the reaction RuHCl(CO)3* + H* → RuCl(CO)3* + H2* on Ru(0001)
functional: RPBE//rev-vdW-DF2
remark: this method puts whole depositions too far uphill; a ligand is bound by another atom than usual
reaction energy (each species adsorbed separately): 0.14 eV

cyclo[CH(CH$_{2}$CH$_{3}$)CH$_{2}$CH$_{2}$CH$_{2}$CH$_{2}$CH$_{2}$]* → cyclo[C(CH$_{2}$CH$_{3}$)CH$_{2}$CH$_{2}$CH$_{2}$CH$_{2}$CH$_{2}$]* + H* on Mo(321)
functional: optB88-vdW//rev-vdW-DF2
remark: not checked against measurements
reaction energy (each species adsorbed separately): -0.37 eV

amorphous SiO2 with 4.1 OH per nm², reaction O-H* + HfCp(NMe2)3 → O-Hf(C5H5)(NMe2)2* + HNMe2 (HfCp(NMe2)3 = (cyclopentadienyl)tris(dimethylamido)hafnium) at a full inhibitor layer of butylphosphonic acid (bound by BuPO3H2 + OH* → PC4H10O3* + H2O; 3.4 per nm²), 1.45 nm² cell
functional: HSE06-D3(BJ)//r2SCAN+rVV10
remark: not checked against measurements; one patch of a glass that a learned potential made; the separated products may be too high; the slab has a lower form
reaction energy (from the separated reactants to the separated products): 0.40 eV

dissociation of adsorbed Ir(CH$_{2}$CHCH$_{2}$) into adsorbed Ir(CH$_{2}$CCH$_{2}$) and H on Ir(211)
functional: RPBE//rev-vdW-DF2
remark: this method puts whole depositions too far uphill
reaction energy (each species adsorbed separately): 0.01 eV